DFT results

tetragonal SrAlGa3 [I-4m2, No. 119] / PBE / volume per atom 21.9 Å³ per atom